Computed values

Task: estimate the LDA against the same mixture result for potassium triniobate (Cmcm) (compare: mixture).
Answer: ΔE_LDA vs. competing-phase mixture 28 meV/atom

Task: estimate the LDA against the same mixture result for Fe2TiGa (Fm-3m) (compare: mixture).
Answer: ΔE_LDA vs. competing-phase mixture -132 meV/atom